{"compound": "NbHfNa3Si3O12", "space_group": "#9", "method": "DFT-HSE06", "optical dielectric constant": 2.92, "frequency of the lowest-lying optic mode at the zone centre [cm^-1]": 37, "wavenumber of the highest vibrational mode at the Brillouin zone center with TO–LO splitting [cm^-1]": 1149}
{"compound": "copper molybdenum oxide Cu2MoO5", "space_group": "#12", "method": "HSE06, on the structure from r²SCAN", "optical dielectric constant": 4.05}
{"compound": "Fe3Al2Si3O12", "space_group": "Ia-3d", "method": "HSE06, on the structure from r²SCAN+U", "optical dielectric constant": 3.31}
{"compound": "magnesium zinc oxide MgZnO2", "space_group": "#26", "method": "DFT-HSE06", "optical dielectric constant": 3.17, "frequency of the lowest-lying optic mode at the zone centre [cm^-1]": 104, "wavenumber of the highest vibrational mode at the Brillouin zone center with TO–LO splitting [cm^-1]": 677}
{"compound": "chalcopyrite lithium aluminum telluride", "method": "DFT-HSE06", "optical dielectric constant": 5.52, "frequency of the lowest-lying optic mode at the zone centre [cm^-1]": 54, "wavenumber of the highest vibrational mode at the Brillouin zone center with TO–LO splitting [cm^-1]": 355}
{"compound": "strontium niobium oxide Sr4Nb2O9", "space_group": "#176", "method": "DFT-HSE06", "optical dielectric constant": 3.38, "frequency of the lowest-lying optic mode at the zone centre [cm^-1]": 41, "wavenumber of the highest vibrational mode at the Brillouin zone center with TO–LO splitting [cm^-1]": 820}
{"compound": "sodium indium selenide NaInSe2", "space_group": "#122", "method": "DFT-r2SCAN", "optical dielectric constant": 4.91}
{"compound": "Be2TeSe", "space_group": "#122", "method": "DFT-r2SCAN", "optical dielectric constant": 6.32, "frequency of the lowest-lying optic mode at the zone centre [cm^-1]": 117, "wavenumber of the highest vibrational mode at the Brillouin zone center with TO–LO splitting [cm^-1]": 569}
{"compound": "indium aluminum arsenide InAl2As3", "space_group": "#9", "method": "r²SCANh", "optical dielectric constant": 8.78, "frequency of the lowest-lying optic mode at the zone centre [cm^-1]": 59, "wavenumber of the highest vibrational mode at the Brillouin zone center with TO–LO splitting [cm^-1]": 386}
{"compound": "InPO4", "space_group": "Pnma", "method": "DFT-HSE06", "optical dielectric constant": 2.90, "frequency of the lowest-lying optic mode at the zone centre [cm^-1]": 61, "wavenumber of the highest vibrational mode at the Brillouin zone center with TO–LO splitting [cm^-1]": 1210}
{"compound": "SrHfTeO6", "space_group": "P312", "method": "DFT-r2SCAN", "optical dielectric constant": 3.34, "frequency of the lowest-lying optic mode at the zone centre [cm^-1]": 92, "wavenumber of the highest vibrational mode at the Brillouin zone center with TO–LO splitting [cm^-1]": 713, "mean infrared-active phonon frequency [cm^-1]": 176, "lowest principal static relative permittivity": 8.35}
{"compound": "La2SiO5", "space_group": "P21/c", "method": "PBE0", "optical dielectric constant": 3.42, "frequency of the lowest-lying optic mode at the zone centre [cm^-1]": 87, "wavenumber of the highest vibrational mode at the Brillouin zone center with TO–LO splitting [cm^-1]": 1043}